First-principles data

[r2SCAN meta-GGA] Cs₂FeGeSe₄ [C2, No. 5]: density = 4.22 g/cm³, cohesive energy = 3.41 eV/atom
[r²SCAN+U] Sr₂Mn₂AsF₅ [I4mm, No. 107]: volume = 17.2 Å³/atom